Computed values

Compound & Symmetry & Case & Functional & Remark & Result \\
\hline
Ti3N4 & Pnma & - & LDA & doubtful: it includes the strain energy of another functional's geometry & formation energy per atom -1.81 eV atom⁻¹ \\
TiSi2 & P6422 & - & HSE06 & without LO-TO splitting & highest Γ-point phonon frequency 397 cm^-1 \\
CoN & F-43m & under 12 GPa & PBEsol+DMFT & - & maximum long-time d-shell magnetic moment in the paramagnetic phase 0.237 μB; largest equal-time local magnetic moment of any d shell 1.610 μB; quasiparticle mass renormalization 1.404 \\
Si2CN4 & Aea2 & ε_[100] = +2.4%, uniaxial & PET-MAD-S 1.6 (machine-learned potential) & without LO-TO splitting & highest Γ-point phonon frequency 2265 cm^-1 \\